Calculated properties

formula	case	functional	remark	E_b (>0 bound) vs. interstitial H at 4.9 Å in GaN, E_F = E_VBM(GaN) [eV]	dissociation energy to interstitial H 4.9 Å inside the GaN, Fermi level at the middle of the GaN band gap [eV]
Si on Ga's site with added H near the interface of Si3N4 on the polar faces of GaN	3.3 Å from the Si₃N₄/Ga-face GaN(0001) interface (interface 1), on the GaN side	HSE06	one site in one model; the passivant doesn't stay bonded at the defect; not checked against measurements	-0.38	-0.38